According to r²SCAN, In substituting for Pd (site 3 of 3) in YPd6Cu6 (space group C2/m) (1 in 12) has a density of states within about 0.4 eV of the Fermi level of 0.344 states/eV per atom.
According to rMS-RPBEl, the (311) surface of L12 InAg3 (7.5 Å slab) (remark: doubtful: it includes the strain energy of another functional's geometry) has a surface energy of 0.82 J/m².
According to GGA-PBEsol, intermetallic Ti2MoAl3 (space group Cmmm, orthorhombic) has an elastic Debye temperature of 515.2 K.
At the MGGAC level, a Nb atom occupying a W lattice site in intermetallic TiV4W (space group F-43m, cubic) (substitution level 1/4) shows a density of states within about 0.4 eV of the Fermi level of 1.478 states/eV per atom.
According to PBEsol+DMFT, the (010) surface of lithium vanadium titanium selenide LiVTiSe4 (space group Cm, monoclinic) (5.2 Å slab) has a calculated band gap of 0.00 eV.
At the r²SCAN level, the (110) surface of Heusler SnPd2Hf (space group Fm-3m, cubic) (4.6 Å slab) shows a work function of 4.17 eV.
According to r²SCAN, a neutral P vacancy (site 6 of 6) in gallium aluminum phosphide Ga3Al5P8 (space group Amm2, orthorhombic) (32-atom supercell) has a largest spin moment on one atom of 0.075 μB.
According to HSE12s, a neutral W vacancy (site 2 of 3) in intermetallic W3Rh5 (space group Amm2, orthorhombic) (32-atom supercell) has a density of states within about 0.4 eV of the Fermi level of 0.544 states/eV per atom.